Computed values

At the r2SCAN level, EuAg4In8 [I4/mmm] shows a nearest neighbours (Ag–In) of 2.93 Å and a nearest neighbours (Eu–In) of 3.47 Å.

At the r2SCAN+rVV10 level, AsBi2Mg4Rb [No. 123] shows a mean Bader charge (Rb) of 0.78 e, a mean Bader charge (Mg) of 1.53 e, a mean Bader charge (Bi) of -2.17 e and a mean Bader charge (As) of -2.57 e.

At the r2SCAN level, Ti4C2P [Cmcm] shows an interband ε2 (3 eV) of 16 and an interband ε2 (5 eV) of 10.

At the r2SCAN level, B2GdOs [No. 62] shows a mean Bader basin volume (Gd) of 14.7 Å³, a mean Bader basin volume (Os) of 18.2 Å³ and a mean Bader basin volume (B) of 8.8 Å³.

According to r2SCAN, Mn2Pd3Pt [Cmmm] has a nearest neighbours (Mn–Pd) of 2.70 Å, a nearest neighbours (Mn–Pt) of 2.74 Å and a nearest neighbours (Pd–Pd) of 2.74 Å.

At the r2SCAN level, the 119Sn Mössbauer spectrum of SrPd4SnP2 [P4/mmm] shows an isomer shift against CaSnO3 or SnO2 (Sn) of 1.72 mm/s, a quadrupole splitting (Sn) of -0.09 mm/s, a field gradient Vzz (Sn) of 1.08 ×10²¹ V/m² and a field gradient's asymmetry (Sn) of 0.00.

According to r2SCAN, Fe3Si4 [No. 12] has a mean Bader charge (Fe) of -0.11 e and a mean Bader charge (Si) of 0.09 e.

At the r2SCAN level, Ir3Sc2Si [No. 166] shows a formation energy of -1.05 eV per atom.

At the r2SCAN level, BaAg2TiF8 [P2/m] shows a volume of 15.7 Å³ per atom.

According to r2SCAN, Ru3W [No. 221] has a shear modulus of 179 GPa, a Young's modulus of 455 GPa, a Poisson ratio of 0.27, a density of 14.4 g/cm³, a hydrostatic bulk modulus of 334 GPa and a universal anisotropy index of 0.70.

At the r2SCAN+rVV10 level, Cl6Cs2K3Tl [No. 12] shows an electrons per atom (filled shells, Cs 5p) of 6.0, a band centre from the valence band top (filled shells, Cs 5p) of -6.47 eV, an electrons per atom (filled shells, K 3p) of 6.0, a band centre from the valence band top (filled shells, K 3p) of -11.49 eV, an electrons per atom (filled shells, Tl 6s) of 1.9 and a band centre from the valence band top (filled shells, Tl 6s) of -2.98 eV.

At the r2SCAN level, AgTaZn2 [No. 123] shows a plasma frequency of 5.46 eV, a rms Fermi velocity of 7.32 ×10⁵ m/s, a resistivity times mean free path of 12.9 ×10⁻¹⁶ Ω m², a lowest plasma frequency of 4.25 eV, a highest plasma frequency of 5.97 eV and a resistivity times mean free path along best axis of 10.8 ×10⁻¹⁶ Ω m².

According to r2SCAN+rVV10, C10H12N4OS [P-1] has a mean Bader charge (C) of 0.26 e, a mean Bader charge (H) of 0.15 e, a mean Bader charge (O) of -1.15 e, a mean Bader charge (N) of -0.81 e and a mean Bader charge (S) of -0.04 e.

According to r2SCAN+rVV10, InZr3Te6 [P21/m] has a plasma frequency of 1.53 eV, a rms Fermi velocity of 3.20 ×10⁵ m/s, a resistivity times mean free path of 70.6 ×10⁻¹⁶ Ω m², a lowest plasma frequency of 0.59 eV, a highest plasma frequency of 2.49 eV and a resistivity times mean free path along best axis of 27.1 ×10⁻¹⁶ Ω m².

According to r2SCAN, CaY2MgAu4 [R-3m] has a field gradient Vzz (Ca) of -0.52 ×10²¹ V/m², a field gradient's asymmetry (Ca) of 0.00, a quadrupole coupling size (Ca) of 0.510 MHz, a highest NQR line (Ca) of 0.109 MHz, a field gradient Vzz (Y) of 1.73 ×10²¹ V/m² and a field gradient's asymmetry (Y) of 0.00.

According to r2SCAN, ordered Mg1.5Zn0.5Sn [No. 72] has an interband ε2 (0.5 eV) of 31, an interband ε2 (0.75 eV) of 18, an interband ε2 (1 eV) of 12, an interband ε2 (1.25 eV) of 9.8, an interband ε2 (1.5 eV) of 11 and an interband ε2 (2 eV) of 46.

At the r2SCAN+U level, NaV2Cl6 [C2/m] shows a formation energy of -1.67 eV per atom.

At the r2SCAN level, Co3Ga2Ho [No. 191] shows a net moment without 4f moments of 0.00 μB per formula unit.

At the HSE06 level, Co2P2Ra [No. 139] shows a calculated band gap of 0.00 eV.

At the r2SCAN+rVV10 level, Ba2GeNZn [No. 11] shows a calculated band gap of 0.00 eV.

At the r2SCAN+rVV10 level, C12H16ClN5O2S [No. 2] shows an energy above hull of 244 meV/atom, a cohesive energy of 4.60 eV/atom and a density of 1.51 g/cm³.

According to r2SCAN, Ca2Cu4Ga3In [No. 115] has a resistivity times mean free path along worst axis of 24.6 ×10⁻¹⁶ Ω m².

According to r2SCAN+U, CeLi2O4V [No. 119] has a distance to the next valence band of its spin of 0.05 eV.

At the r2SCAN level, NiCr11S16 [P-1] shows a field gradient Vzz (Ni) of -2.62 ×10²¹ V/m², a field gradient's asymmetry (Ni) of 0.91, a quadrupole coupling size (Ni) of 10.3 MHz and a highest NQR line (Ni) of 5.80 MHz.